{"formula": "amorphous In-Ga-Zn-O (In:Ga:Zn = 1:3:6)", "case": "O atom (bonded to 1 In and 2 Ga; to 1 In, 2 Ga and 1 Zn without the defect; 3.69 Å from the defect) at interstitial H (charge +1; as a hydroxyl; nearest metals Zn at 2.3 Å, Zn at 2.4 Å, Zn at 2.5 Å, Zn at 2.6 Å and In at 2.8 Å)", "xc": "DFT (r2SCAN)", "remark": "not checked against measurements; a learned potential made the glass; includes a lasting rearrangement of the glass; without the cell's charged background, about 0.2 eV higher per unit of positive charge; with the core hole its sign may differ", "initial-state O 1s core-level shift (CLS) from the mean O binding energy in the defect-free film [eV]": -0.38, "initial-state ΔBE(O 1s) vs. the same atom without the defect [eV]": -0.37}
{"formula": "amorphous In-Ga-Zn oxide (In:Ga:Zn = 3:2:1)", "case": "O atom (bonded to 2 In and 2 Ga; 3.99 Å from the defect) at an O vacancy holding one H (charge -1; as H on metal; the missing O was bonded to 2 In and 2 Ga; nearest metals Ga at 1.7 Å, Ga at 1.9 Å, In at 2.9 Å, In at 3.4 Å and In at 3.4 Å)", "xc": "DFT (r2SCAN)", "remark": "not checked against measurements; a learned potential made the glass; it may ionize in a larger cell; metals trap two of the electrons, and in HSE06 such forms are almost never as stable as charge +1; includes a lasting rearrangement of the glass; without the cell's charged background, about 0.2 eV higher per unit of positive charge; with the core hole its sign may differ", "initial-state O 1s core-level shift (CLS) from the mean O binding energy in the defect-free film [eV]": 0.55, "initial-state ΔBE(O 1s) vs. the same atom without the defect [eV]": 0.20}
{"formula": "amorphous In-Ga-Zn oxide (In:Ga:Zn = 2:1:2)", "case": "O atom (bonded to 2 In and 1 Ga; 3.59 Å from the defect) at interstitial H (charge -1; as a hydroxyl; nearest metals Ga at 2.3 Å, Ga at 2.5 Å, Ga at 2.6 Å, Zn at 2.6 Å and In at 2.6 Å)", "xc": "DFT (r2SCAN)", "remark": "not checked against measurements; a learned potential made the glass; metals trap two of the electrons, and in HSE06 such forms are almost never as stable as charge +1; includes a lasting rearrangement of the glass; without the cell's charged background, about 0.2 eV higher per unit of positive charge; with the core hole its sign may differ", "initial-state O 1s core-level shift (CLS) from the mean O binding energy in the defect-free film [eV]": -0.07, "initial-state ΔBE(O 1s) vs. the same atom without the defect [eV]": 0.27}
{"formula": "non-crystalline Ga-Zn oxide of metal composition Ga:Zn = 5:1", "case": "O atom (bonded to 3 Ga; 3.67 Å from the defect) at interstitial H (charge -1; as a hydroxyl; nearest metals Ga at 2.5 Å, Ga at 2.5 Å, Ga at 2.5 Å, Zn at 2.6 Å and Ga at 3.2 Å)", "xc": "DFT (r2SCAN)", "remark": "not checked against measurements; a learned potential made the glass; metals trap two of the electrons; without the cell's charged background, about 0.2 eV higher per unit of positive charge; with the core hole its sign may differ", "initial-state O 1s core-level shift (CLS) from the mean O binding energy in the defect-free film [eV]": 0.44, "initial-state ΔBE(O 1s) vs. the same atom without the defect [eV]": 0.21}
{"formula": "amorphous Ga-Zn oxide (Ga:Zn = 2:1)", "case": "O atom (bonded to 1 Ga and 2 Zn; 3.07 Å from the defect) at an O vacancy (charge 0; the missing O was bonded to 2 Ga and 1 Zn; nearest metals Ga at 1.5 Å, Ga at 1.6 Å, Zn at 1.6 Å, Zn at 3.7 Å and Ga at 3.8 Å)", "xc": "DFT (r2SCAN)", "remark": "not checked against measurements; a learned potential made the glass; with the core hole its sign may differ", "initial-state O 1s core-level shift (CLS) from the mean O binding energy in the defect-free film [eV]": -0.27, "initial-state ΔBE(O 1s) vs. the same atom without the defect [eV]": -0.13}
{"formula": "non-crystalline In-Ga oxide of metal composition In:Ga = 1:1", "case": "O atom (bonded to 1 In and 2 Ga; to 1 In and 3 Ga without the defect; 2.14 Å from the defect) at an O vacancy holding two H (charge +2; as one H on metal and a hydroxyl; the missing O was bonded to 2 In and 2 Ga; nearest metals Ga at 2.0 Å, In at 2.3 Å, Ga at 2.3 Å, In at 3.0 Å and In at 3.3 Å)", "xc": "DFT (r2SCAN)", "remark": "not checked against measurements; a learned potential made the glass; without the cell's charged background, about 0.2 eV higher per unit of positive charge; with the core hole its sign may differ", "initial-state O 1s core-level shift (CLS) from the mean O binding energy in the defect-free film [eV]": 0.33, "initial-state ΔBE(O 1s) vs. the same atom without the defect [eV]": -0.30}
{"formula": "amorphous In-Ga-Zn-O (In:Ga:Zn = 1:4:1)", "case": "O atom (bonded to 2 Ga and 1 Zn; 3.02 Å from the defect) at an O vacancy holding one H (charge -1; as H on metal; the missing O was bonded to 3 Ga and 1 Zn; nearest metals Ga at 1.5 Å, Ga at 1.8 Å, Zn at 2.2 Å, Ga at 2.4 Å and Zn at 3.4 Å)", "xc": "DFT (r2SCAN)", "remark": "not checked against measurements; a learned potential made the glass; it may ionize in a larger cell; metals trap two of the electrons, and in HSE06 such forms are almost never as stable as charge +1; without the cell's charged background, about 0.2 eV higher per unit of positive charge; with the core hole its sign may differ", "initial-state O 1s core-level shift (CLS) from the mean O binding energy in the defect-free film [eV]": -0.23, "initial-state ΔBE(O 1s) vs. the same atom without the defect [eV]": -0.18}
{"formula": "non-crystalline In-Zn oxide of metal composition In:Zn = 2:1", "case": "O atom (bonded to 4 In; to 3 In without the defect; 2.45 Å from the defect) at an O vacancy holding one H (charge +1; as H on metal; the missing O was bonded to 3 In and 1 Zn; nearest metals In at 1.9 Å, In at 2.3 Å, In at 2.3 Å, Zn at 2.7 Å and In at 3.3 Å)", "xc": "DFT (r2SCAN)", "remark": "not checked against measurements; a learned potential made the glass; without the cell's charged background, about 0.2 eV higher per unit of positive charge; with the core hole its sign may differ", "initial-state O 1s core-level shift (CLS) from the mean O binding energy in the defect-free film [eV]": 0.26, "initial-state ΔBE(O 1s) vs. the same atom without the defect [eV]": 0.25}
{"formula": "non-crystalline In-Zn oxide of metal composition In:Zn = 1:2", "case": "O atom (bonded to 2 In and 2 Zn; 3.84 Å from the defect) at an O vacancy holding one H (charge +1; as H on metal; the missing O was bonded to 2 In and 2 Zn; nearest metals Zn at 1.9 Å, In at 2.1 Å, In at 2.2 Å, Zn at 2.7 Å and Zn at 3.4 Å)", "xc": "DFT (r2SCAN)", "remark": "not checked against measurements; a learned potential made the glass; includes a lasting rearrangement of the glass; without the cell's charged background, about 0.2 eV higher per unit of positive charge; with the core hole its sign may differ", "initial-state O 1s core-level shift (CLS) from the mean O binding energy in the defect-free film [eV]": 0.40, "initial-state ΔBE(O 1s) vs. the same atom without the defect [eV]": -0.19}
{"formula": "amorphous In-Ga-Zn-O (In:Ga:Zn = 3:1:1)", "case": "O atom (bonded to 3 In and 1 Ga; 2.78 Å from the defect) at an O vacancy with one H 4.0 Å away (charge -1; as H on metal; the missing O was bonded to 2 In and 2 Zn; the metals nearest to the vacant site are Ga at 1.6 Å, In at 1.6 Å, Zn at 2.1 Å, Ga at 3.2 Å and Zn at 3.4 Å)", "xc": "DFT (r2SCAN)", "remark": "not checked against measurements; a learned potential made the glass; it may ionize in a larger cell; metals trap two of the electrons, and in HSE06 such forms are almost never as stable as charge +1; without the cell's charged background, about 0.2 eV higher per unit of positive charge; with the core hole its sign may differ", "initial-state O 1s core-level shift (CLS) from the mean O binding energy in the defect-free film [eV]": -0.15, "initial-state ΔBE(O 1s) vs. the same atom without the defect [eV]": -0.01}
{"formula": "amorphous In2O3", "case": "O atom (bonded to 4 In; 3.00 Å from the defect) at an O vacancy with one H 2.6 Å away (charge -1; as H on metal; the missing O was bonded to 4 In; the metals nearest to the vacant site are In at 1.8 Å, In at 2.1 Å, In at 2.3 Å, In at 3.0 Å and In at 3.9 Å)", "xc": "DFT (r2SCAN)", "remark": "not checked against measurements; a learned potential made the glass; it may ionize in a larger cell; metals trap two of the electrons, and in HSE06 such forms are almost never as stable as charge +1; without the cell's charged background, about 0.2 eV higher per unit of positive charge; with the core hole its sign may differ", "initial-state O 1s core-level shift (CLS) from the mean O binding energy in the defect-free film [eV]": -0.21, "initial-state ΔBE(O 1s) vs. the same atom without the defect [eV]": 0.13}
{"formula": "amorphous In-Ga oxide (In:Ga = 1:2)", "case": "O atom (bonded to 2 In and 2 Ga; 3.68 Å from the defect) at interstitial H (charge -1; as a hydroxyl; nearest metals Ga at 2.4 Å, Ga at 2.5 Å, Ga at 2.7 Å, Ga at 2.8 Å and In at 3.2 Å)", "xc": "DFT (r2SCAN)", "remark": "not checked against measurements; a learned potential made the glass; it may ionize in a larger cell; metals trap two of the electrons, and in HSE06 such forms are almost never as stable as charge +1; without the cell's charged background, about 0.2 eV higher per unit of positive charge; with the core hole its sign may differ", "initial-state O 1s core-level shift (CLS) from the mean O binding energy in the defect-free film [eV]": 0.09, "initial-state ΔBE(O 1s) vs. the same atom without the defect [eV]": 0.10}
{"formula": "amorphous In-Ga-Zn-O (In:Ga:Zn = 1:2:1)", "case": "O atom (neighbours Ga at 1.83 Å (which has 3 O), Ga at 1.85 Å (5 O), Ga at 1.89 Å (5 O); 2.56 Å from the defect) at an O vacancy holding two H (charge 0; as two H on metals; the missing O was bonded to 2 Ga and 1 Zn; nearest metals Zn at 1.7 Å, Ga at 1.9 Å, Ga at 2.1 Å, Ga at 3.1 Å and Zn at 3.3 Å)", "xc": "DFT (r2SCAN)", "remark": "not checked against measurements; a learned potential made the glass; with the core hole its sign may differ", "initial-state O 1s core-level shift (CLS) from the mean O binding energy in the defect-free film [eV]": -0.04, "initial-state ΔBE(O 1s) vs. the same atom without the defect [eV]": -0.28}
{"formula": "non-crystalline In-Zn oxide of metal composition In:Zn = 1:5", "case": "O atom (bonded to 1 In and 3 Zn; 3.20 Å from the defect) at an O vacancy (charge 0; the missing O was bonded to 1 In and 3 Zn; nearest metals Zn at 1.6 Å, Zn at 2.1 Å, Zn at 2.3 Å, In at 2.6 Å and Zn at 3.3 Å)", "xc": "DFT (r2SCAN)", "remark": "not checked against measurements; a learned potential made the glass; with the core hole its sign may differ", "initial-state O 1s core-level shift (CLS) from the mean O binding energy in the defect-free film [eV]": 0.07, "initial-state ΔBE(O 1s) vs. the same atom without the defect [eV]": 0.09}
{"formula": "amorphous In-Ga-Zn-O (In:Ga:Zn = 4:1:1)", "case": "O atom (bonded to 3 In and 1 Zn; 3.15 Å from the defect) at interstitial H (charge -1; as a hydroxyl; nearest metals Zn at 2.3 Å, In at 2.6 Å, In at 2.6 Å, Zn at 2.9 Å and In at 3.0 Å)", "xc": "DFT (r2SCAN)", "remark": "not checked against measurements; a learned potential made the glass; it may ionize in a larger cell; metals trap two of the electrons, and in HSE06 such forms are almost never as stable as charge +1; without the cell's charged background, about 0.2 eV higher per unit of positive charge; with the core hole its sign may differ", "initial-state O 1s core-level shift (CLS) from the mean O binding energy in the defect-free film [eV]": 0.56, "initial-state ΔBE(O 1s) vs. the same atom without the defect [eV]": -0.01}
{"formula": "non-crystalline In-Ga oxide of metal composition In:Ga = 2:1", "case": "O atom (bonded to 3 In; 3.24 Å from the defect) at an O vacancy holding two H (charge 0; as two H on metals; the missing O was bonded to 1 In and 2 Ga; nearest metals Ga at 2.0 Å, Ga at 2.1 Å, In at 2.4 Å, In at 2.9 Å and Ga at 3.6 Å)", "xc": "DFT (r2SCAN)", "remark": "not checked against measurements; a learned potential made the glass; with the core hole its sign may differ", "initial-state O 1s core-level shift (CLS) from the mean O binding energy in the defect-free film [eV]": 0.09, "initial-state ΔBE(O 1s) vs. the same atom without the defect [eV]": -0.10}